DFT results

diamond-cubic Ge [Fd-3m, #227], N(Ge)-Sb(Ge) associate, C3v-symmetric defect of charge 0, computed at the measured unit-cell dimensions by DFT-r2SCAN → mean N–Ge distance over 3 neighbors of the defect N atom in a 64-site cell with one k-point 1.951 Å, total spin magnetic moment 0 Bohr magnetons